First-principles data

A C atom (in a molecule with no bond to the surface; bonded to H, 2 C and Zr; one of 5 alike) of intact adsorbed ZrCp(NMe2)3 on α-cristobalite SiO₂(101) surface with 4.9 single silanol groups per nm² (θ = 0.61 nm⁻²) was studied in r2SCAN ΔSCF on r2SCAN+rVV10 geometries (remark: its lab check passed, but had no case like this; at best metastable, as a reacted form is lower), where its BE(C 1s) relative to E_vac of the surface prior to adsorption (single-line experimental calibration) equals 290.26 eV. A C atom (bonded to 3 H and N; C-N 1.49 Å; one of 2 alike) of intact adsorbed Ta(NMe2)5 on clean α-Al₂O₃(0001) surface (θ = 0.73 nm⁻²) was studied in PBEsol ΔSCF on r2SCAN+rVV10 geometries (remark: its lab check passed, but had no case like this; partly dissociated, with a bond stretched by over 18%; at best metastable, as a reacted form is lower), where its BE(C 1s) relative to E_vac of the surface prior to adsorption (single-line experimental calibration) equals 290.35 eV. A C atom (bonded to 3 H and O; one of 4 alike) of intact adsorbed Ti(OMe)4 on bare Mo(110) slab (θ = 0.89 nm⁻²) was studied in PBEsol ΔSCF on r2SCAN+rVV10 geometries (remark: its lab check passed, but had no case like this), where its C 1s core-level binding energy relative to EF (calibrated against one experimental peak) equals 286.13 eV. A C atom (bonded to H and 2 C, and to C of the surface) of intact adsorbed acetylacetone (enol) on unpassivated diamond (100) 2×1 with symmetric dimers (θ = 0.99 nm⁻²) was studied in HSE06 ΔSCF on r2SCAN+rVV10 geometries (remark: at best metastable, as a reacted form is lower), where its BE(C 1s) relative to E_vac of the surface prior to adsorption (single-line experimental calibration) equals 290.35 eV and its C 1s chemical shift referenced to the substrate's own C 1s line equals -0.65 eV. Within PBEsol ΔSCF on r2SCAN+rVV10 geometries, a C atom (bonded to H and 2 C, and to W of the surface; C-C 1.50 to 1.52 Å, C-surface W 2.24 Å; one of 2 alike) of intact adsorbed RuCp2 on bare W(110) slab (θ = 0.88 nm⁻²) (remark: its lab check passed, but had no case like this; partly dissociated, with a bond stretched by over 18%) is found to have a C 1s core-level binding energy relative to EF (calibrated against one experimental peak) of 283.91 eV. Within PBEsol ΔSCF on r2SCAN+rVV10 geometries, a C atom (bonded to 3 H and C; one of 2 alike) of intact adsorbed AlMe2(OiPr) on pristine MgO(100) (θ = 0.71 nm⁻²) (remark: its lab check passed, but had no case like this) is found to have a BE(C 1s) relative to E_vac of the surface prior to adsorption (single-line experimental calibration) of 289.30 eV. A C atom (bonded to 3 H and N; one of 4 alike) of intact adsorbed Mo(NtBu)2(NMe2)2 on bare Ru(0001) slab (θ = 0.63 nm⁻²) was studied in RPBE ΔSCF on r2SCAN+rVV10 geometries (remark: its lab check passed, but had no case like this; partly dissociated, with a bond stretched by over 18%), where its C 1s core-level binding energy relative to EF (calibrated against one experimental peak) equals 285.15 eV. A C atom (bonded to 2 H, O and C) of intact adsorbed EtOH on hydroxylated monoclinic HfO₂(001) surface (7.6 bridging OH/nm²) (θ = 0.95 nm⁻²) was studied in PBEsol ΔSCF on r2SCAN+rVV10 geometries (remark: its lab check passed, but had no case like this), where its BE(C 1s) relative to E_vac of the surface prior to adsorption (single-line experimental calibration) equals 292.04 eV. A C atom (bonded to N and 3 C; one of 2 alike) of intact adsorbed SiH2(NHtBu)2 on bare C54-phase TiSi₂(001) (θ = 0.64 nm⁻²) was studied in PBEsol ΔSCF on r2SCAN+rVV10 geometries (remark: its lab check passed, but had no case like this; the thin slab distorts; the surface is metastable, as it has a lower form; at best metastable, as a reacted form is lower; the hole is probably overscreened in this small cell), where its C 1s core-level binding energy relative to EF (calibrated against one experimental peak) equals 286.91 eV. Within PBEsol ΔSCF on r2SCAN+rVV10 geometries, a C atom (bonded to 3 H and N; one of 3 alike) of intact adsorbed NMe3 on bare, unpassivated NiSi(010) (space group No. 62, Pnma setting, b shortest) (θ = 0.89 nm⁻²) (remark: its lab check passed, but had no case like this; the thin slab distorts; the surface is metastable, as it has a lower form) is found to have a C 1s core-level binding energy relative to EF (calibrated against one experimental peak) of 286.19 eV. Within PBEsol ΔSCF on r2SCAN+rVV10 geometries, a C atom (bonded to 2 C and F, and to Zr of the surface) of intact adsorbed hexafluorobutadiene on clean monoclinic ZrO₂(1̄11) slab (θ = 0.75 nm⁻²) (remark: its lab check passed, but had no case like this; at best metastable, as a reacted form is lower) is found to have a BE(C 1s) relative to E_vac of the surface prior to adsorption (single-line experimental calibration) of 291.09 eV. Within r2SCAN ΔSCF on r2SCAN+rVV10 geometries, a C atom (in C2H3O2, which has no bond to the surface; bonded to 3 H and C) of reacted acetic acid (split into C2H3O2 (with no bond to the surface) and H (on N)) on NH₂/H-terminated GaN(101̄0) (one NH₂ on each top-layer Ga, one H on each top-layer N) (θ = 1.01 nm⁻²) (remark: its lab check passed, but had no case like this; other products may be lower) is found to have a BE(C 1s) relative to E_vac of the surface prior to adsorption (single-line experimental calibration) of 289.16 eV. A C atom (in C11H10Co2O5; bonded to H, C and 2 Co) of the adsorbed product of the step CCTBA → CO* + C11H10Co2O5* (CCTBA dissociates at its Co-C bond) on bare Ir(111) slab (θ = 0.98 nm⁻²) was studied in r2SCAN ΔSCF on r2SCAN+rVV10 geometries (remark: its lab check passed, but had no case like this; the product may have lower forms; a charge-transfer final state, so the main line may lie higher), where its C 1s core-level binding energy relative to EF (calibrated against one experimental peak) equals 283.35 eV. Within PBEsol ΔSCF on r2SCAN+rVV10 geometries, a C atom (in C5H2F6O2; bonded to 3 F and C; one of 2 alike) of reacted hexafluoroacetylacetone (enol) (inserted into a surface Si-Si bond) on Si(100)-(2×1), with one NH2 and one H on each dimer, and every NH2 on the same side of the row (coverage 0.85 per nm²) (remark: its lab check passed, but had no case like this; other products may be lower; less sure, as electrons probably drifted into a level that the hole pulls down) is found to have a BE(C 1s) relative to E_vac of the surface prior to adsorption (single-line experimental calibration) of 296.59 eV. A C atom (bonded to 3 H and C) of intact adsorbed acetic acid on bare bixbyite In2O3(111) (coverage 0.56 per nm²) was studied in r2SCAN ΔSCF on r2SCAN+rVV10 geometries (remark: at best metastable, as a reacted form is lower), where its BE(C 1s) relative to E_vac of the surface prior to adsorption (single-line experimental calibration) equals 289.14 eV. A C atom (bonded to O and Co) of intact adsorbed Co(CO)3(NO) on bare Cu(111) (coverage 1.14 per nm²) was studied in RPBE ΔSCF on r2SCAN+rVV10 geometries (remark: its lab check passed, but had no case like this), where its C 1s core-level binding energy relative to EF (calibrated against one experimental peak) equals 286.11 eV. Within r2SCAN ΔSCF on r2SCAN+rVV10 geometries, a C atom (bonded to 3 H and N; one of 8 alike) of intact adsorbed Zr(NMe2)4 on bare Al(111) (coverage 0.91 per nm²) (remark: its lab check passed, but had no case like this) is found to have a C 1s core-level binding energy relative to EF (calibrated against one experimental peak) of 285.83 eV. Within RPBE ΔSCF on r2SCAN+rVV10 geometries, a C atom (in CO; bonded to O, and to 4 Ta of the surface) of the adsorbed product of the step W(CO)5* → W(CO)4* + CO* (earlier: W(CO)6 dissociates at its bond to CO) on bare Ta(110) slab (θ = 0.81 nm⁻²) (remark: its lab check passed, but had no case like this; the product may have lower forms) is found to have a C 1s core-level binding energy relative to EF (calibrated against one experimental peak) of 284.12 eV. Within r2SCAN ΔSCF on r2SCAN+rVV10 geometries, a C atom (bonded to 3 H and C) of intact adsorbed EtOH on hydroxylated anatase TiO2(001), with 4.7 terminal OH per nm² (coverage 0.78 per nm²) (remark: the real surface's full reconstruction is left out) is found to have a BE(C 1s) relative to E_vac of the surface prior to adsorption (single-line experimental calibration) of 290.48 eV. A C atom (in CHO; bonded to H and O, and to O of the surface) of reacted CO (turned into CHO2 (with OH from the slab, on Ge)) on Ge(100)-(2×1), with one OH and one H on each dimer, and every OH on the same side of the row (coverage 0.78 per nm²) was studied in HSE06 ΔSCF on r2SCAN+rVV10 geometries (remark: other products may be lower; less sure, as electrons probably drifted into a level that the hole pulls down), where its BE(C 1s) relative to E_vac of the surface prior to adsorption (single-line experimental calibration) equals 293.13 eV. A C atom (bonded to H and 2 C; C-C 1.38 to 1.43 Å) of intact adsorbed Pt(MeCp)Me3 on bare GaAs(110) (coverage 0.74 per nm²) was studied in r2SCAN ΔSCF on r2SCAN+rVV10 geometries (remark: its lab check passed, but had no case like this; partly dissociated, with a bond stretched by over 18%), where its BE(C 1s) relative to E_vac of the surface prior to adsorption (single-line experimental calibration) equals 289.04 eV. Within RPBE ΔSCF on r2SCAN+rVV10 geometries, a C atom (in C2H5; bonded to 3 H and C) of the adsorbed product of the step ZnEt2 → ZnEt* + Et* on bare Pd(111) slab (θ = 0.95 nm⁻²) (remark: its lab check passed, but had no case like this; the product may have lower forms) is found to have a C 1s core-level binding energy relative to EF (calibrated against one experimental peak) of 283.85 eV. A C atom (in C3H9Si; bonded to 3 H and Si; C-Si 1.88 Å) of reacted SiMe3Cl (split into C3H9Si (on O) and Cl (on Sn)) on bare rutile SnO2(110) (coverage 0.78 per nm²) was studied in PBEsol ΔSCF on r2SCAN+rVV10 geometries (remark: its lab check passed, but had no case like this; other products may be lower), where its BE(C 1s) relative to E_vac of the surface prior to adsorption (single-line experimental calibration) equals 289.98 eV. A C atom (bonded to N and 3 C) of intact adsorbed tBuNH2 on bare Rh(111) slab (θ = 1.01 nm⁻²) was studied in PBEsol ΔSCF on r2SCAN+rVV10 geometries (remark: its lab check passed, but had no case like this; the hole is probably overscreened in this small cell), where its C 1s core-level binding energy relative to EF (calibrated against one experimental peak) equals 286.27 eV.